Computed values

With r2SCAN0, we obtain for NaSrP3O9·3H2O in P-1 a formation energy from the elements of -2.04 eV/atom.
Calculations on ZrTi3C2 in R-3m with r2SCAN yield a formation energy from the elements of -0.72 eV/atom.
Calculations on Ba2P7Cl in P21/m with r2SCAN yield a formation energy from the elements of -0.99 eV/atom.
Calculations on Li3ScCl6 in C2 with r2SCAN yield a formation energy from the elements of -2.22 eV/atom.
Calculations on Na4Mn2O5 in Fddd with r2SCAN yield a formation energy from the elements of -1.91 eV/atom.
With r2SCAN+U, we obtain for GdVO4 in I41/amd a formation energy from the elements of -3.18 eV/atom.
Calculations on KYMnWO6 in P21 with r2SCAN+U yield a formation energy from the elements of -2.69 eV/atom.
With r2SCAN, we obtain for EuPtGa in Pnma a formation energy from the elements of -1.00 eV/atom.